Calculated properties

## LaW2Ge2C in #123
HSE results
theoretical band gap: 0.00 eV

## ScMnRhPt in #216
MS2 results
theoretical band gap: 0.00 eV

## Li3LaP2 in #164
r²SCAN results
volume: 17.8 Å³/atom

## Ga3Al2BAs6 in #156
LDA results
remark: doubtful: the gap is so narrow that the bands may be crossed or inverted
theoretical smallest direct gap: 0.103 eV

## Cd5S2Te3 in Imm2
GGA-PBEsol results
theoretical band gap: 0.29 eV

## Sc2InYN4 in #10
GGA-PBEsol results
remark: doubtful
static permittivity: 53.1

## GaAl5P3Bi3 in #25
PET-OMAD-S (machine-learned potential) results
volume: 25.3 Å³/atom

## Cu4Ni in #12
EAM (force field) results
volume: 11.7 Å³/atom